Computed values

r2SCAN meta-GGA run on Al2 As4 Ca3 [C2/c] finished: mean distance from Al to its 4 nearest neighbours = 2.470 Å
HSE06 hybrid DFT run on Al1 Ga2 In1 S4 Se2 [P1] finished: mean distance from Al to its 4 nearest neighbours = 2.301 Å
HSE06 hybrid DFT run on Al3 In1 O4 [Amm2] finished: mean distance from Al to its 4 nearest neighbours = 1.909 Å
r2SCAN+D3(BJ) run on Al1 Ga3 Se8 [P1] finished: mean distance from Al to its 4 nearest neighbours = 2.418 Å